Simulation summary

When a Si atom (in SiH2; bonded to 2 H, and to 2 O of the surface) of reacted SiH2I2 (split into SiH2 (on O), I (on Zn) and I (on In)) on a-InGaZnO4 (6.9 OH/nm²) (at a coverage of 0.86/nm²) is calculated with r2SCAN on r2SCAN+rVV10 geometries (remark: one small patch, and a learned potential made the glass; the surface is metastable, as it has a lower form; other products may be lower), the atoms-in-molecules (AIM) charge on Si in the ground state is 2.92 e, the Bader charge on Si in the core-hole state, including the charge of the hole is 2.54 e and the Bader electron gain ΔN of the adsorbate in response to core ionization (overestimates the transferred charge) is 0.39.
When an inhibitor layer of butanethiol (bound by BuSH + Cl* → C4H9S* + HCl) on Cl/Si(100)-(2×1) at one Cl per dimer atom (cell footprint 1.18 nm²) is calculated with HSE06-D3(BJ)//r2SCAN+rVV10 (remark: r2SCAN+rVV10 missed its lab check on layers' densities and losses; this layer may not form), the mean reaction energy of the molecules added between 0 and 0.8 per nm² is 0.01 eV, the mean reaction energy of the molecules added between 0.8 and 1.7 per nm² is 0.01 eV, the mean reaction energy of the molecules added between 1.7 and 2.5 per nm² is -0.11 eV, the mean reaction energy of the molecules added between 2.5 and 3.4 per nm² is 0.02 eV, the mean reaction energy of the molecules added between 3.4 and 4.2 per nm² is 0.01 eV and the mean reaction energy of the molecules added between 4.2 and 5.1 per nm² is 0.31 eV.
We ran r2SCAN on r2SCAN+rVV10 geometries on a surface Ir atom (bonded to 9 Ir, and to N and Ti of the adsorbate; 0.2 Å above the adsorbate-free surface's top heavy atom) beside intact adsorbed Ti(NMe2)4 on uncovered (111) face of iridium (at a coverage of 0.98/nm²) and found that its atoms-in-molecules (AIM) charge on Ir in the ground state is -0.03 e and its Bader charge on Ir in the core-hole state, including the charge of the hole is -0.16 e.
When the reaction Ru(EtCp)2 → Ru(EtCp)* + EtCp* (Ru(EtCp)2 = bis(ethylcyclopentadienyl)ruthenium) at a full inhibitor layer of acetic acid (bound by AcOH → C2H3O2* + ½ H2; 6.8 per nm²), less one molecule per cell, on clean (0001) facet of Co (1.47 nm² supercell, gas pressure 10 Pa) is calculated with transition-state theory on optB88-vdW//r2SCAN+rVV10 (remark: not checked against measurements; from a constrained structure, not a true saddle; the final products' energy is unknown; the inhibitors move aside, over an unknown barrier; with estimated vibrations), the log10 of the site-normalised net rate (s⁻¹) at 150 °C, parallel reactions not considered is -43.3, the log10 of the site-normalised net rate (s⁻¹) at 250 °C, parallel reactions not considered is -35.2 and the log10 of the site-normalised net rate (s⁻¹) at 350 °C, parallel reactions not considered is -29.8.